{"compound": "ordered Sn0.25Ge0.5Si0.25", "space_group": "I-42d, tetragonal", "system": "(101) slab, top layer Ge, then Sn, from the bulk band edges", "method": "HSE06 hybrid DFT", "CBM depth below vacuum [eV]": 3.55}
{"compound": "botallackite (copper oxychloride)", "system": "(121) slab, top layer 3 O, then H3Cl, from the bulk band edges", "method": "r2SCAN+rVV10", "CBM depth below vacuum [eV]": 4.81}
{"compound": "BeZnSi2P4", "space_group": "I-4, tetragonal", "system": "(001) slab, top layer a half layer of ZnSi, then 2 P, from the bulk band edges", "method": "r2SCAN meta-GGA", "CBM depth below vacuum [eV]": 3.38}
{"compound": "ZnGaAlO4", "space_group": "Imma, orthorhombic", "system": "(110) slab, top layer a half layer of Zn, then 2 O, from the bulk band edges", "method": "r2SCAN meta-GGA", "CBM depth below vacuum [eV]": 2.90}
{"compound": "indium vanadate-I", "system": "(110) slab, top layer O, then O and In, from the bulk band edges", "method": "HSE06 hybrid DFT", "CBM depth below vacuum [eV]": 3.30}
{"compound": "aragonite-type barium carbonate", "system": "(101) slab, top layer 2 O, then BaC, from the bulk band edges", "method": "r2SCAN meta-GGA", "CBM depth below vacuum [eV]": 0.35}
{"compound": "Ba2NCl", "space_group": "R-3m, rhombohedral", "system": "(10-14) slab, top layer Ba, then NCl, from the bulk band edges", "method": "HSE06 hybrid DFT", "CBM depth below vacuum [eV]": 0.88}
{"compound": "Ca2Ti7O16", "space_group": "R-3, rhombohedral", "system": "(0001) slab, top layer 3 O, then 3 Ti, from the bulk band edges", "method": "HSE06 hybrid DFT", "CBM depth below vacuum [eV]": 4.09}
{"compound": "Ag2SiS3", "space_group": "Cc, monoclinic", "system": "(010) slab, top layer S, then SiS, from the bulk band edges", "method": "r2SCAN meta-GGA", "CBM depth below vacuum [eV]": 3.94}
{"compound": "thallium zinc phosphate", "space_group": "P21, monoclinic", "system": "(100) slab, top layer Tl, then O, from the bulk band edges", "method": "HSE06 hybrid DFT", "CBM depth below vacuum [eV]": 1.96}
{"compound": "Ba2MgMoO6", "space_group": "Fm-3m", "system": "(111) surface, ending in half a plane of Mg over BaO3, from the bulk band edges", "method": "r2SCAN meta-GGA", "CBM depth below vacuum [eV]": 1.71}
{"compound": "Y2MnCrO6", "space_group": "P21/c, monoclinic", "system": "(10-1) slab, top layer 2 O, then O, from the bulk band edges", "method": "r2SCAN+U", "CBM depth below vacuum [eV]": 3.95}
{"compound": "Zn2O(SO4)", "space_group": "C2/m, monoclinic", "system": "(100) slab, top layer 2 O, then Zn, from the bulk band edges", "method": "HSE06 hybrid DFT", "CBM depth below vacuum [eV]": 2.98}
{"compound": "HgBeS2", "space_group": "I-42d, tetragonal", "system": "(102) slab, top layer S, then Hg2Be2S2, from the bulk band edges", "method": "r2SCAN meta-GGA", "CBM depth below vacuum [eV]": 4.38}
{"compound": "indium monosulfide", "space_group": "Pnnm, orthorhombic", "system": "(110) slab, top layer S, then S and In, from the bulk band edges", "method": "HSE06 hybrid DFT", "CBM depth below vacuum [eV]": 4.04}
{"compound": "SrCu2SiS4", "space_group": "I-42m, tetragonal", "system": "(100) slab, top layer 2 S, then SrCu2Si, from the bulk band edges", "method": "r2SCAN meta-GGA", "CBM depth below vacuum [eV]": 3.21}
{"compound": "tetradymite-type Bi2Te2Se", "system": "(0001) slab, top layer Te, then Bi, from the bulk band edges", "method": "HSE06 hybrid DFT", "CBM depth below vacuum [eV]": 4.60}
{"compound": "Mn(SeO3)2", "space_group": "P21/c", "system": "(001) surface, ending in O over Se, from the bulk band edges", "method": "HSE06 hybrid DFT", "CBM depth below vacuum [eV]": 6.01}
{"compound": "CuTi2O2(PO4)2", "space_group": "P21/c, monoclinic", "system": "(100) slab, top layer a half layer of Cu, then O, from the bulk band edges", "method": "HSE06 hybrid DFT", "CBM depth below vacuum [eV]": 4.73}
{"compound": "CuFe2InSe4", "space_group": "I-42m", "system": "(112) surface, ending in 3 Se over Se, from the bulk band edges", "method": "HSE06 hybrid DFT", "CBM depth below vacuum [eV]": 4.64}
{"compound": "2H-copper scandium oxide", "system": "(10-10) slab, top layer CuO2, then 2 Sc, from the bulk band edges", "method": "r2SCAN meta-GGA", "CBM depth below vacuum [eV]": 2.50}
{"compound": "rubidium calcium bromide", "space_group": "Pnma, orthorhombic", "system": "(010) slab, top layer a half layer of RbBr, then Br, from the bulk band edges", "method": "HSE06 hybrid DFT", "CBM depth below vacuum [eV]": 1.17}
{"compound": "Ga2SiTe", "space_group": "I-42d, tetragonal", "system": "(001) slab, top layer a half layer of Ga, then SiTe, from the bulk band edges", "method": "HSE06 hybrid DFT", "CBM depth below vacuum [eV]": 3.45}
{"compound": "Ba3Si2As4", "space_group": "C2/c, monoclinic", "system": "(010) slab, top layer Ba, then Ba and 2 As, from the bulk band edges", "method": "HSE06 hybrid DFT", "CBM depth below vacuum [eV]": 2.21}
{"compound": "MgZn2O3", "space_group": "Cc, monoclinic", "system": "(010) slab, top layer MgZnO2, then MgZnO2, from the bulk band edges", "method": "r2SCAN meta-GGA", "CBM depth below vacuum [eV]": 3.75}
{"compound": "CsK2Sc(PO4)2", "space_group": "P-3m1, trigonal", "system": "(0001) slab, top layer a half layer of Cs, then O, from the bulk band edges", "method": "HSE06 hybrid DFT", "CBM depth below vacuum [eV]": 0.05}
{"compound": "Ca4Mg[B4O6(OH)6](CO3)2", "space_group": "C2/m", "system": "(100) surface, ending in H over 2 O, from the bulk band edges", "method": "r2SCAN+rVV10", "CBM depth below vacuum [eV]": 0.69}
{"compound": "La2CrN4", "space_group": "Pnma, orthorhombic", "system": "(101) slab, top layer 2 N, then La, from the bulk band edges", "method": "HSE06 hybrid DFT", "CBM depth below vacuum [eV]": 1.94}
{"compound": "Ba6Mg7F26", "space_group": "Immm, orthorhombic", "system": "(011) slab, top layer F, then Mg, from the bulk band edges", "method": "r2SCAN meta-GGA", "CBM depth below vacuum [eV]": 0.27}
{"compound": "β-molybdenum disilicide", "space_group": "P6222, hexagonal", "system": "(10-11) slab, top layer 2 Si, then Si, from the bulk band edges", "method": "r2SCAN meta-GGA", "CBM depth below vacuum [eV]": 4.50}
{"compound": "Sr2AgAuO4", "space_group": "C2/m, monoclinic", "system": "(010) slab, top layer O, then 2 Sr, from the bulk band edges", "method": "HSE06 hybrid DFT", "CBM depth below vacuum [eV]": 1.59}
{"compound": "LaGeS3", "space_group": "P21/c, monoclinic", "system": "(10-2) slab, top layer S, then La, from the bulk band edges", "method": "r2SCAN meta-GGA", "CBM depth below vacuum [eV]": 2.94}